First-principles data

barium tantalum titanium oxide (Ba₃TaTi₂O₉) in #164, v_Ba× (site 1 of 2), vs. pure elements, 30 atoms/cell
functional: DFT (r2SCAN)
formation energy E_f: 4.20 eV

mercury barium copper oxide (HgBa₂CuO₄) in #123, Cu_Hg×, vs. pure elements, 32 atoms/cell
functional: MACE-MPA-0 (machine-learned potential)
formation energy E_f: -0.05 eV